We ran DD-PBE0 on Cl on O's site in amorphous In-Ga-Zn oxide (In:Ga:Zn = 3:2:1) (at an O site originally bonded to Ga at 1.84 Å, In at 2.08 Å, In at 2.11 Å) (remark: a learned potential made the glass; not checked against measurements; one site in one model; a lower form exists; it settled at another place or with other bonds; includes a lasting rearrangement of the glass) and found that its Fermi level, counted upwards from the conduction band minimum, at which the ion takes two electrons and parts into a neutral O vacancy and a distant ion (charge +1) is 0.55 eV.
When the reaction (O)2Al(OiPr)* + H2O → (O)2Al(OH)* + iPrOH (co-reactant's ligand exchange; following O-H* + AlMe2(OiPr) → O-AlMe(OiPr)* + CH4 and then O-H* + O-AlMe(OiPr)* → (O)2Al(OiPr)* + CH4; the grafted Al is bonded to two O and one OH of the surface) on α-phase Al2O3(0001) surface after hydroxylation, with an areal density of bridging OH of 15.3 nm⁻² (1.37 nm² surface cell) is calculated with rev-vdW-DF2//r2SCAN+rVV10 (remark: not checked against measurements), the adsorption energy before reaction (negative if bound) is -0.71 eV, the reaction energy (from the separated reactants to the separated products) is 0.12 eV, the reaction energy (from the separated reactants to the adsorbed products, before desorption) is -0.01 eV and the desorption energy of the gaseous product is 0.13 eV.
When the etch step (*O)3SiF + HF(g) + H2O(g) → (*O)2SiF2 + *OH + H2O(g) (HF breaking the Si-O back bond, with H2O as the proton's relay; biaxially strained by -4%) on α-cristobalite SiO2(101) at a single-silanol coverage of 4.9 groups/nm² (1.50 nm² surface cell) is calculated with RPBE//r2SCAN+rVV10 (remark: r2SCAN+rVV10 missed its lab check on barriers; a better way to the gas may need less), the overall barrier (largest rise from any state to a later one, desorption included) is 1.82 eV.
When vanadium (V, which isn't a vacancy) on Si's site next to interstitial H in 4H-SiC (P63mc) (4H polytype, charge -2, spin 1, on the quasi-cubic site of Si, about Cs symmetry, nucleus: H with 1 V at 1.70 Å and 3 Si at 1.86 to 1.87 Å, part of the defect, 1.7 Å from the atom with the most spin) is calculated with r2SCAN on HSE06 geometries, the isotropic ¹H hyperfine coupling a is -15.5 MHz, the axial ¹H hyperfine coupling b (A∥ = a + 2b) is 13.4 MHz and the net spin on the atom (in its Voronoi cell) is 0.059 electrons.
We ran DFT-r2SCAN on an O atom (bonded to 1 In and 3 Zn at 1.94 to 2.13 Å) in amorphous In-Zn oxide (In:Zn = 1:2) (defect-free, quenched sample 3) (remark: such values missed their lab check; a learned potential made the glass) and found that its quadrupole coupling C_Q of ¹⁷O is -1.29 MHz and its field-gradient asymmetry η is 0.63.
We ran DFT-r2SCAN on Rh impurity at the bcc-Mo Σ11(332)[1-10] STGB (area per solute atom of 0.93 nm²) (remark: not checked against measurements) and found that its free-surface segregation energy from a substitutional site in bulk Mo (negative if bound) (solute at its most stable site on either fracture surface) is -1.27 eV.
We ran DFT-r2SCAN on an O atom (bonded to 1 In and 2 Ga; to 1 In, 2 Ga and 1 Zn without the defect; 2.08 Å from the defect) at an O vacancy (charge +2; the missing O was bonded to 3 Ga and 1 Zn; nearest metals Ga at 2.1 Å, Ga at 2.3 Å, Ga at 2.3 Å, Zn at 2.4 Å and Ga at 3.0 Å) in amorphous InGaZnO_x (In/Ga/Zn molar ratio 1/3/2) (remark: such values missed their lab check; a learned potential made the glass) and found that its quadrupole coupling C_Q of ¹⁷O is 5.47 MHz and its field-gradient asymmetry η is 0.52.
When an F atom (in F5W; bonded to W; accepting 2 H bonds from N; one of 4 alike) of reacted WF6 (split into F5H2NW (with NH2 from the slab, on N) and F (on Al)) on AlN(10-10), with one NH2 on each top Al and one H on each top N (coverage 1.08 per nm²) is calculated with HSE06 ΔSCF on r2SCAN+rVV10 geometries (remark: its lab check passed, but had no case like this; other products may be lower), the core-level F 1s binding energy (from the vacuum level of the adsorbate-free surface, calibrated to one measured line) is 689.21 eV.
When an O atom (bonded to 3 In; to 3 In and 1 Ga without the defect; 2.96 Å from the defect) at an O vacancy holding one H (charge -1; as H on metal; the missing O was bonded to 4 In; nearest metals In at 2.0 Å, In at 2.1 Å, In at 2.3 Å, In at 2.4 Å and In at 3.8 Å) in indium gallium oxide (amorphous, 1 In per 1 Ga) is calculated with DFT-r2SCAN (remark: not checked against measurements; a learned potential made the glass; it may ionize in a larger cell; metals trap two of the electrons, and in HSE06 such forms are almost never as stable as charge +1; without the cell's charged background, about 0.2 eV higher per unit of positive charge; with the core hole its sign may differ), the initial-state O 1s binding-energy shift (relative to its element's mean in the defect-free film) is 0.10 eV and the initial-state O 1s binding-energy shift (relative to the same atom without the defect) is -0.02 eV.
When a surface Hf atom (bonded to 6 O, and to O of the adsorbate; 1.9 Å below the adsorbate-free surface's top heavy atom; one of 2 alike) beside the adsorbed product of the step Cr(CO)6 → Cr(CO)5* + CO on surface-hydroxylated m-HfO2(-111) (2.3 OH_t and 2.3 OH_br per nm²) (coverage 0.76 × 10¹⁴ cm⁻²) is calculated with r2SCAN on r2SCAN+rVV10 geometries (remark: the product may have lower forms), the Bader charge of Hf (ground state) is 2.65 e and the range of the initial-state Hf 4f7/2 shifts over the like atoms (highest less lowest) is 0.15 eV.
We ran detailed balance with unit sticking on RPBE//rev-vdW-DF2 on MoBr3* on Si-terminated Mo5Si3(110) (remark: the same calculation in rev-vdW-DF2 missed its lab check on binding energies) and found that its log10 of the desorption rate constant in s⁻¹ (200 °C) is -17.3, its log10 of the desorption rate constant in s⁻¹ (300 °C) is -11.0 and its log10 of the desorption rate constant in s⁻¹ (400 °C) is -6.6.
We ran r2SCAN-D4/SMD//B3LYP-D4 on the reaction in which the F⁻ anion splits the Si–O bond of SiF3–OAl(OH)2(H2O) (a cluster model of aluminum silicate) in water (3 additional explicit H₂O, etchant at 1 mol L⁻¹, associative reaction path) (remark: this method missed its lab check; the change with temperature is unreliable; the metal has fewer neighbors than in many solids, so may react far more easily than its film; the metal may hold too few waters; forms with a further bridge, which can be much lower, were left out) and found that its log10 of the Eyring rate per bond in s⁻¹ (80 °C, 1 mol/L of etchant) is 8.3.
When Sc–N bond cleavage in Sc(OH)F(H2O)-NHSc(OH)2(H2O) (a cluster model of ScN) by H3PO4 in aqueous solution (microsolvated by 3 extra waters, 1 mol/L etchant, metal binds the entering ligand first) is calculated with r2SCAN-D4/SMD//B3LYP-D4 (remark: this method missed its lab check; the metal has fewer neighbors than in many solids, so may react far more easily than its film; the metal may hold too few waters; ωB97M-V's barriers on metals are below measured ones; forms with a further bridge, which can be much lower, were left out), the Gibbs energy barrier at 25 °C (largest rise from the reactants or any minimum reached first, even off the path) is 46.9 kJ/mol and the log10 of the Eyring rate per bond in s⁻¹ (25 °C, 1 mol/L of etchant) is 4.6.
We ran r2SCAN ΔSCF on an O atom (of a hydroxyl; neighbours Ga at 2.08 Å (which has 6 O), In at 2.14 Å (5 O), Ga at 2.16 Å (5 O); H at 0.992 Å; 0.99 Å from the defect) at interstitial H (charge +1; as a hydroxyl; nearest metals In at 2.6 Å, Ga at 2.6 Å, Ga at 2.7 Å, In at 2.9 Å and In at 2.9 Å) in indium gallium oxide (amorphous, 3 In per 1 Ga) (remark: a learned potential made the glass; without the cell's charged background, about 0.2 eV higher per unit of positive charge) and found that its core-level O 1s binding-energy shift (relative to its element's mean in the defect-free film) is 1.69 eV.
When a Ti interstitial defect (Ti_i) in cubic Y2O3 (in the most stable geometry along its diffusion pathway) is calculated with DFT-PBEsol (remark: depends on the cell's size; not checked against measurements), the lowest principal value of the elastic dipole (positive if it expands the crystal) (charge +4, Fermi level at the valence band top) is 19.4 eV, the middle principal value of the elastic dipole (positive if it expands the crystal) (charge +4, Fermi level at the valence band top) is 19.5 eV and the highest principal value of the elastic dipole (positive if it expands the crystal) (charge +4, Fermi level at the valence band top) is 20.8 eV.
We ran rev-vdW-DF2 on r2SCAN+rVV10 geometries on one Kr atom in MgAl2O4 with an amorphous structure (at one cell's bottleneck, in a ring of 4 Al, 1 Mg and 5 O atoms, centred 1.98 Å from the nearest atom of the undisturbed glass, closest contact Kr to O 2.49 Å) (remark: not checked against measurements; a learned potential made the glass; bonds of the glass change; a lower path may be missing) and found that its barrier to permeation (highest point of the easiest path through the glass, relative to the free gas) is 7.46 eV and its barrier to diffusion (highest point of the easiest path through the glass, relative to the lowest site) is 4.40 eV.